Calculated properties

We ran OFR2 on a Sb dopant on a P site in orthorhombic Ga₄NPAs₂ (Pmm2, orthorhombic) (1/4 substitution) (remark: doubtful: it includes the strain energy of another functional's geometry) and found that its ΔE_sub is 0.8 eV. We ran TM on Nb substituting for Fe (next to 4 Al and 4 Fe) in Fe3Al (Fm-3m) (1 in 24) (remark: doubtful: it includes the strain energy of another functional's geometry) and found that its ΔE_sub is 0.8 eV. When Ge substituting for Si (site 6 of 8) in Mo2Co2Ni3Si8 (R3m) (1 in 24) is calculated with optB88-vdW (remark: doubtful: it includes the strain energy of another functional's geometry), the ΔE_sub is 0.3 eV. We ran HSE06+D3(BJ) on P substituting for S (site 1 of 6) in HfZrTiS6 (P3m1) (1 in 24) (remark: doubtful: it includes the strain energy of another functional's geometry) and found that its ΔE_sub is 3.2 eV. We ran r2SCAN+rVV10 on Ag substituting for Cu in Cu2NiAsS4 (I-42m) (1 in 8) and found that its ΔE_sub is 0.7 eV. We ran HSE06 on a S dopant on a Te site (site 3 of 4) in trigonal MoNb₂Se₂Te₄ (P3m1, trigonal) (1/16 substitution) (remark: doubtful: it includes the strain energy of another functional's geometry) and found that its ΔE_sub is -1.2 eV. When a Ti dopant on a vanadium site in trigonal NbTa₄VC₆ (P3m1, trigonal) (1/4 substitution) is calculated with PBEsol, the ΔE_sub is -1.2 eV. When a Co dopant on a Pd site (4-fold site) in tetragonal ZnPd₃Y₂Si₄ (P-4m2, tetragonal) (1/12 substitution) is calculated with r2SCAN, the ΔE_sub is 1.1 eV. We ran PBEsol on Ti substituting for Ir in IrO2 (P42/mnm) (1 in 8) and found that its ΔE_sub is -6.3 eV. We ran rVV10 on an As dopant on a Te site (site 2 of 3) in 1T'-tantalum ditelluride (C2/m, monoclinic) (1/18 substitution) (remark: doubtful: the cells may differ in a second way, such as a distortion that only some of them made, so their differences needn't come from the stated change) and found that its ΔE_sub is 0.4 eV. When V substituting for Ta (site 3 of 4) in Ta4NbN5 (Cm) (1 in 12) is calculated with r2SCAN, the ΔE_sub is 0.2 eV. We ran SevenNet-0 (machine-learned potential) on Pt substituting for Ru in Mg3Ru2Ga3 (P-62m) (1 in 6) and found that its ΔE_sub is -1.0 eV. When a Te dopant on a S site (site 1 of 3) in enargite-type copper thiophosphate (1/16 substitution) is calculated with PBEsol+D3(BJ) (remark: doubtful: it includes the strain energy of another functional's geometry), the ΔE_sub is 1.8 eV. We ran LDA on a C dopant on a Ge site in orthorhombic ordered Si₀.₅Ge₀.₂₅Sn₀.₂₅ (Ama2, orthorhombic) (1/8 substitution) (remark: doubtful: it includes the strain energy of another functional's geometry) and found that its ΔE_sub is 1.8 eV. When an Al dopant on a Si site in monoclinic Ga₂Ba₃Si₂ (C2/m, monoclinic) (1/10 substitution) is calculated with r2SCAN, the ΔE_sub is 0.7 eV. When Ga substituting for Zn (6-fold site) in Cu2ZnO4 (R3m) (1 in 4) is calculated with SOGGA (remark: doubtful: it includes the strain energy of another functional's geometry), the ΔE_sub is -2.3 eV. We ran HSE06 on Sn substituting for Mg in AlB2-type MgB2 (P6/mmm) (1 in 24) (remark: doubtful: it includes the strain energy of another functional's geometry) and found that its ΔE_sub is 2.1 eV. We ran r2SCAN on Hf substituting for Ta (next to 4 Ta and 4 W) in Ta4W3 (R-3m) (1 in 16) and found that its ΔE_sub is 0.6 eV. When P substituting for Sb (site 2 of 3) in SbTe (P-3m1) (1 in 24) is calculated with r2SCAN (remark: doubtful: it includes the strain energy of another functional's geometry), the ΔE_sub is 0.9 eV. We ran HSE06 on an Au dopant on a Hg site in tetragonal HgBa₂ (I4/mmm, tetragonal) (1/9 substitution) and found that its ΔE_sub is -0.1 eV. When Bi substituting for Te (next to 3 Ag and 1 Te) in Ag2Te2S (P-1) (1 in 12) is calculated with optPBE-vdW (remark: doubtful: it includes the strain energy of another functional's geometry), the ΔE_sub is 0.3 eV. When a Ni dopant on a Zn site (12-fold site) in Zn₂Ti Laves phase (1/24 substitution) is calculated with HSE06, the ΔE_sub is -0.1 eV. We ran PET-MAD-S 1.6 (machine-learned potential) on an In dopant on a Ge site in tetragonal Hf₂Ge (I4/mcm, tetragonal) (1/8 substitution) and found that its ΔE_sub is 1.8 eV. We ran PET-OMat-S (machine-learned potential) on an Au dopant on an Ag site in tetragonal AgRhBa₂N (P4/mmm, tetragonal) (1/6 substitution) and found that its ΔE_sub is -0.9 eV.